TiNb3 (Fm-3m, cubic), neutral v(Nb) (next to 8 Nb), 32-atom supercell by HSE03 → near-Fermi-level density of states (DOS, window half-width ≈ 0.4 eV) 1.157 states/eV per atom
ZrAuGaSn (Pmmm, orthorhombic), Al(Ga), 1 of 8 replaced by HISS → near-Fermi-level density of states (DOS, window half-width ≈ 0.4 eV) 0.337 states/eV per atom
1T-niobium disulfide, Pd(Nb), 1 of 9 replaced by DFT (r2SCAN) → near-Fermi-level density of states (DOS, window half-width ≈ 0.4 eV) 0.504 states/eV per atom
LaMn3Ge2 (P63/mmc), Cu substituting for Mn (7-fold site), 16.7% Cu by hybrid DFT (HSE06) → near-Fermi-level density of states (DOS, window half-width ≈ 0.4 eV) 0.351 states/eV per atom, DOS spin polarization near EF -13.40 %, M_tot per cell 21.89 μ_B, largest local spin magnetic moment μ_spin 4.515 μ_B